DFT results

## Sr8SbP4 (C2/m, No. 12)
r2SCAN+rVV10 results
nearest-neighbour bond length d(Sr–P): 2.91 Å
nearest-neighbour bond length d(Sr–Sb): 3.34 Å

## Rh2NiB2 (C2/c, No. 15)
r2SCAN meta-GGA results
NN B–B separation: 1.84 Å
nearest-neighbour bond length d(Ni–B): 2.01 Å
nearest-neighbour bond length d(Rh–B): 2.14 Å

## Al8GaAu4La (I4/mmm, No. 139)
r2SCAN meta-GGA results
nearest-neighbour bond length d(Au–Ga): 2.55 Å
nearest-neighbour bond length d(Au–Al): 2.58 Å
nearest-neighbour bond length d(La–Ga): 3.28 Å

## Ca2EuP2 (P-3m1)
r2SCAN+rVV10 results
nearest-neighbour bond length d(Ca–P): 2.81 Å
nearest-neighbour bond length d(Eu–P): 3.18 Å

## Zr2LiN3 (Immm, No. 71)
r2SCAN meta-GGA results
nearest-neighbour bond length d(Li–N): 2.18 Å
nearest-neighbour bond length d(Zr–N): 2.19 Å

## Ta9Ni2Se6 (P-62m, No. 189)
r2SCAN meta-GGA results
nearest-neighbour bond length d(Ni–Ta): 2.49 Å
nearest-neighbour bond length d(Ta–Se): 2.52 Å

## NpIn2Br8 (C2/m, No. 12)
r2SCAN+rVV10 results
nearest-neighbour bond length d(In–Br): 2.47 Å
nearest-neighbour bond length d(Np–Br): 2.67 Å

## Co3V4Zr2N3 (C2/c, No. 15)
r2SCAN meta-GGA results
nearest-neighbour bond length d(V–N): 1.97 Å
nearest-neighbour bond length d(Zr–N): 2.28 Å
NN Co–Co separation: 2.54 Å

## C21H16OS (P-1, No. 2)
r2SCAN+rVV10 results
nearest-neighbour bond length d(C–H): 1.08 Å
nearest-neighbour bond length d(C–O): 1.36 Å
NN C–C separation: 1.38 Å
nearest-neighbour bond length d(C–S): 1.75 Å

## AlMn2Si (I4/mmm, No. 139)
r2SCAN meta-GGA results
nearest-neighbour bond length d(Mn–Al): 2.61 Å
nearest-neighbour bond length d(Mn–Si): 2.61 Å

## PuCu2Ba3O9 (C2/m, No. 12)
r2SCAN+U results
nearest-neighbour bond length d(Cu–O): 1.95 Å
nearest-neighbour bond length d(Pu–O): 1.95 Å
nearest-neighbour bond length d(Ba–O): 2.70 Å

## Cs4(O2)F3 (C2/c)
r2SCAN+rVV10 results
NN O–O separation: 1.33 Å
nearest-neighbour bond length d(Cs–F): 2.88 Å

## ThKRbCl6 (P-31c, No. 163)
r2SCAN+rVV10 results
nearest-neighbour bond length d(Th–Cl): 2.69 Å
nearest-neighbour bond length d(K–Cl): 3.11 Å
nearest-neighbour bond length d(Rb–Cl): 3.25 Å

## CmZnAl3 (I4mm, No. 107)
r2SCAN meta-GGA results
nearest-neighbour bond length d(Zn–Al): 2.41 Å
closest curium–aluminum separation: 3.17 Å

## InF (P63/m)
r2SCAN+rVV10 results
nearest-neighbour bond length d(In–F): 2.31 Å

## Na2Pb2USe6 (C2/m)
r2SCAN+rVV10 results
nearest-neighbour bond length d(U–Se): 2.67 Å
nearest-neighbour bond length d(Na–Se): 2.99 Å
nearest-neighbour bond length d(Pb–Se): 2.99 Å